Simulation summary

Calculations on a B substitutional on Al neighboring a N-site vacancy (B(Al)–V(N)) in wurtzite AlN (space group P63mc, no. 186) (charge 0, spin 1/2, about Cs symmetry, nucleus: Al with 4 N at 1.88 to 1.91 Å, 2.87 Å from the atom with the most spin, mean of 2 alike, the higher in isotropic coupling's size of 2 such) with DD-PBE0 on HSE06 geometries (remark: the isotropic part lacks core polarization) yield a ²⁷Al isotropic hyperfine coupling constant of 39.1 MHz and an axial part b of the aluminum-27 hyperfine interaction (A∥ = A_iso + 2b) of 2.08 MHz.
Calculations on Tc on Al's site in α-Al2O3 (space group R-3c) (charge +3, spin 1/2, about C1 symmetry, nucleus: Al with 6 O at 1.81 to 2.08 Å, 3.61 Å from the atom with the most spin) with PBEsol on HSE06 geometries (remark: the isotropic part lacks core polarization) yield a ²⁷Al isotropic hyperfine coupling constant of 8.67 MHz and an axial part b of the aluminum-27 hyperfine interaction (A∥ = A_iso + 2b) of 1.40 MHz.